First-principles data

TaNbO5 (space group C2), N substituting for O (site 2 of 6), 10% N; PBEsol+SOC; total magnetic moment per cell 1 μ_B; highest spin moment of any atom 0.486 μ_B; largest absolute orbital contribution to an atom's magnetic moment 0.007 μ_B
CaRhIn4 (space group Pmma, orthorhombic), zinc-for-indium substitution (ZnIn) (next to 2 Ca, 8 In and 2 Rh), 1 in 16; SevenNet-l3i5 (machine-learned potential); substitutional energy 0.1 eV
MnZnF4 (space group P21/c, monoclinic), (010) surface, 4.8 Å film; SOGGA (remark: not the ground state; doubtful: it includes the strain energy of another functional's geometry); specific surface energy 0.5 J/m2
ZrPtPdIn (space group F-43m, cubic); DFT-HSE06; mean density of states in a window of roughly ±0.2 eV centred on EF 0.504 states/eV per atom; average vF 5.275 10⁵ m/s